First-principles data

PET-OMat-S (machine-learned potential) gives RuCo₂PtRh₂Al₆ in Pmm2, no. 25 a Hill-averaged shear modulus G_H of 93.21 GPa, a polycrystalline Young's modulus (Hill) of 239.1 GPa, a VRH Poisson's ratio of 0.283, a polycrystalline longitudinal sound velocity of 6.097 km/s, a speed of sound (shear waves, polycrystal) of 3.356 km/s and an elastic-constant Debye temperature T_D of 472.8 K.
MACE-MPA-0 (machine-learned potential) predicts that SrPbO₃ (strontium plumbate) in Imma, no. 74 has a Hill-averaged shear modulus G_H of 43.93 GPa, a polycrystalline Young's modulus (Hill) of 116.0 GPa, a VRH Poisson's ratio of 0.320, a polycrystalline longitudinal sound velocity of 4.731 km/s, a speed of sound (shear waves, polycrystal) of 2.434 km/s and an elastic-constant Debye temperature T_D of 326.5 K.
PET-OMAD-S (machine-learned potential) predicts that MgHgPb₂P₄ in I4̄, no. 82 (on the lattice of MgHgSn2P4) has a Hill-averaged shear modulus G_H of 19.75 GPa, a polycrystalline Young's modulus (Hill) of 54.13 GPa, an elastic stiffness constant C11 of 84.41 GPa, an elastic stiffness constant C12 of 62.71 GPa, an elastic stiffness constant C13 of 61.40 GPa and an elastic stiffness constant C33 of 85.28 GPa.
PET-OMAD-S (machine-learned potential) gives CsKNa₂Mg₄As₄ in I4mm, no. 107 a Hill-averaged shear modulus G_H of 13.68 GPa, a polycrystalline Young's modulus (Hill) of 34.02 GPa, an elastic stiffness constant C11 of 56.89 GPa, an elastic stiffness constant C12 of 15.09 GPa, an elastic stiffness constant C13 of 12.41 GPa and an elastic stiffness constant C33 of 23.62 GPa.